First-principles data

We ran DFT (r2SCAN) on InGaP₂ (110) contacted by Hf₅Si₃ and found that its interfacial energy is 0.24 J/m2.